Ca3Sb [P4/nmm] by r2SCAN => formation energy -0.8 eV/atom
Ti6Fe7Zn5 [P63/mmc] by r2SCAN => formation energy -0.2 eV/atom
YCrMoN4 [Pmc21] by r2SCAN => formation energy -0.9 eV/atom
Zr2OSe3 [P21/m] by r2SCAN+rVV10 => formation energy -2.0 eV/atom
PtHf2S5 [Pm] by r2SCAN+rVV10 => formation energy -1.4 eV/atom
LiY2Cr3O6(CO3)2 [P-1] by r2SCAN => formation energy -2.5 eV/atom
Sr5VSb4 [R3] by r2SCAN => formation energy -1.1 eV/atom
La4Ti2TcO12 [R-3] by r2SCAN+U => formation energy -3.4 eV/atom
LiFeP2O7 (lithium iron(III) pyrophosphate) [P-1] by r2SCAN+U => formation energy -2.2 eV/atom
TaO2 (tantalum dioxide) [P21/c] by r2SCAN+rVV10 => formation energy -2.9 eV/atom
PtInS4 [P-3] by r2SCAN+rVV10 => formation energy -0.5 eV/atom
Ba2MnF7 [P21/c] by r2SCAN+U => formation energy -3.7 eV/atom